Crystal	System	Functional	Remark	Formation energy (charge 0) [eV]	Formation energy (charge -1) [eV]	Formation energy (charge -2) [eV]
O at an interstitial site in amorphous In-Ga oxide (In:Ga = 1:1 at. ratio)	at a site where it rests at charge 0 as a peroxide ion, with O bonded to In at 2.19 Å, In at 2.24 Å, Ga at 2.33 Å, and O bonded to Ga at 1.87 Å, In at 2.36 Å, Fermi level at the conduction band minimum, against ½O2	HSE06 (relaxed in HSE06)	a learned potential made the glass; not checked against measurements, and a related check on crystals missed; one site in one model	1.18	0.48	-0.48